formula  space group  system  method  remark  ΔP_min, lowest principal value of the transition-state elastic dipole tensor less the orientational average of the ground-state one (P > 0 for expansion) [eV]  second-largest eigenvalue of the migration dipole tensor P_sad − ⟨Pgs⟩, ground state averaged over its orientations, positive sign for dilation [eV]  largest principal value of the saddle-point elastic dipole tensor relative to the orientationally averaged ground-state dipole tensor (positive for lattice expansion) [eV]
α-titanium  P6₃/mmc  diffusion of Ti-site Mn via Ti vacancies, path: the lowest for long-range travel within one plane  GGA-PBEsol  a rival form or path lies close; this method missed its lab check  -3.1  -2.5  2.2
tungsten (W)  Im3̄m  diffusion of W-site Mo via W vacancies, path: the lowest for long-range travel  RPBE  a rival form or path lies close; the same calculation in PBEsol missed its lab check  -4.3  4.4  4.4
cubic Y2O3  Ia-3  Hf migration by the interstitial mechanism, path: the lowest for long-range travel, charge +2  GGA-PBEsol  not checked against measurements  -6.0  4.5  15.9
zinc blende indium phosphide  -  diffusion of interstitial C, path: the lowest for long-range travel, charge 0  HSE06  a change of spin could lower the barrier; the same calculation in r2SCAN missed its lab check  -5.3  -2.1  5.3
ZrSiO4  I41/amd  Ge migration by the interstitial mechanism, path: the lowest for long-range travel along one line, charge +4  HSE06  depends on the cell's size; a rival form or path lies close; not checked against measurements  -10.8  -8.6  4.9